DFT results

formula  case  theory  remark  quadrupole coupling C_Q of ⁶⁷Zn [MHz]
InGaZnO4 (amorphous, quench rate = 3 K/ps)  Zn atom (bonded to 4 O; to 5 O without the defect; 2.57 Å from the defect) at interstitial H (charge -1; as a hydroxyl; nearest metals Ga at 2.3 Å, Zn at 2.5 Å, Zn at 2.6 Å, In at 3.0 Å and Zn at 3.1 Å)  LAK on r2SCAN geometries  such values missed their lab check; a learned potential made the glass; it may ionize in a larger cell; metals trap two of the electrons, and in HSE06 such forms are almost never as stable as charge +1  20.5